Calculated properties

compound & symmetry & case & functional & remark & result \\
\hline
YInN2 & P21/m & -1.5% biaxial strain in the (010) plane & r²SCAN & - & lattice constant a 6.607 Å; lattice constant b 4.882 Å; lattice constant c 7.442 Å; density 7.144 g/cm³; mean distance to the nearest neighbour 2.306 Å; shortest distance from N to its first shell of neighbours 2.273 Å \\
GeSi3C4 & Amm2 & - & PBE+D3 & - & computed smallest direct gap 1.499 eV \\
MoS2 & - & two-dimensional structure, biaxially strained in plane by +0.8% & SevenNet-l3i5 (machine-learned potential) & without LO-TO splitting & highest zone-center phonon 463 cm⁻¹ \\
Nb4CP3 & Pmmm & - & GGA-PBEsol & - & density of states within about 0.2 eV of the Fermi level 0.572 states/eV per atom \\